barium zinc tantalate (P-3m1) / r2SCAN / optical dielectric constant calculated with r2SCAN: 4.46